Computed values

TmCrO3 (Pnma), neutral O vacancy, O-rich | r2SCAN+U | defect formation energy: 5.9 eV
Ba2Sc2O5 (Ima2), neutral Ba vacancy, Ba-rich | DFT-r2SCAN | defect formation energy: 8.6 eV
Ti4Co4Ge7 (I4/mmm), neutral Ti vacancy, Ti-rich | DFT-PBEsol | defect formation energy: 2.4 eV
AgAlSi3O8 (P-1), neutral O vacancy, O-rich | DFT-r2SCAN | defect formation energy: 5.6 eV
nickel gallium chromium oxide (NiGaCrO₄) (P4₁22), neutral oxygen-site vacancy (V_{O}), oxygen chemical potential at its upper limit | r2SCAN+U | defect formation energy: 5.0 eV
Bi₃SbTe₆ (P2₁/m), neutral tellurium-site vacancy (V_{Te}), tellurium chemical potential at its upper limit | r2SCAN+rVV10 | defect formation energy: 1.4 eV
calcium gallium phosphide (Ca₃Ga₂P₄) (C2/c), neutral gallium-site vacancy (V_{Ga}), gallium chemical potential at its upper limit | DFT-r2SCAN | defect formation energy: 3.1 eV
zinc vanadium oxide (ZnV₂O₄) (I4₁/a), neutral vanadium-site vacancy (v_{V}), vanadium chemical potential at its upper limit | r2SCAN+U | defect formation energy: 4.0 eV
Al17O21N3 (P1), neutral O vacancy, O-rich | DFT-r2SCAN | defect formation energy: 6.9 eV
lead titanium tin oxide (PbTi₂SnO₆) (P4mm), neutral lead-site vacancy (V_{Pb}), lead chemical potential at its upper limit | DFT-r2SCAN | defect formation energy: 2.3 eV
silver(I) arsenate (P-43n), neutral oxygen-site vacancy (V_{O}), oxygen chemical potential at its upper limit | DFT-r2SCAN | defect formation energy: 1.8 eV
AgCr(SO₄)₂ (C2/m), neutral oxygen-site vacancy (V_{O}), oxygen chemical potential at its upper limit | r2SCAN+rVV10 | defect formation energy: 2.5 eV
bismuth gallium oxide (BiGaO₃) (R3c), neutral oxygen-site vacancy (V_{O}), oxygen chemical potential at its upper limit | r2SCAN+rVV10 | defect formation energy: 4.7 eV
lanthanum gallium germanide (La₃Ga₄Ge₄) (Immm), neutral gallium-site vacancy (V_{Ga}), gallium chemical potential at its upper limit | r2SCAN+rVV10 | defect formation energy: -0.5 eV
ZnInAsSe (R3m), neutral selenium-site vacancy (V_{Se}), selenium chemical potential at its upper limit | r2SCAN+rVV10 | defect formation energy: 3.3 eV
chromium tantalate (I4₁md), neutral oxygen-site vacancy (V_{O}), oxygen chemical potential at its upper limit | DFT-r2SCAN | defect formation energy: 5.7 eV